DFT results

| formula | space group | case | theory | remark | result |
|---|---|---|---|---|---|
| ordered GaTe$_{0.25}$S$_{0.75}$ | P3m1 | biaxial ε$_{∥}$ = -2.25%, (0001) plane | PBEsol+D3(BJ) | without LO-TO splitting | ω$_{max}$(Γ) 367 cm-1 |
| HfPdAgAl | F$\bar{4}$3m | - | DFT-LDA | - | electronic density of states near the Fermi level (within about 0.2 eV) 0.385 states/eV per atom; mean Fermi speed 5.353 10⁵ m/s |
| Zr$_{3}$S$_{2}$SeTe$_{3}$ | R3 | - | rVV10 | - | bulk modulus K 32 GPa |
| 1T-vanadium disulfide | - | uniaxial strain ∥ [11$\bar{2}$0]: +1.2% | r2SCAN+D3(BJ) | - | lowest zone-center optical phonon frequency (negative if imaginary) 118.0 cm-1 |
| TaVTi4Ga2 | I4/mmm | +1% biaxial strain in the (001) plane | SevenNet-l3i5 (machine-learned potential) | doubtful: it relaxed to a cell whose proportions differ from the given one's by over 8% | volume per atom 16 Å^3/atom |
| Y$_{4}$AsP$_{2}$Se | P2/m | biaxial ε$_{∥}$ = -0.75%, (001) plane | HSE06 hybrid DFT | - | theoretical E$_{g}$ 0.0 eV |
| Ge7Si | Cm | +2.25% shear strain between [100] and [010] | r2SCAN meta-GGA | without LO-TO splitting | ω$_{max}$(Γ) 393 cm-1 |
| Ca2SnF8 | C2/m | +1.5% shear strain between [010] and [001] | DD-RSH-CAM | - | theoretical E$_{g}$ 11.4 eV |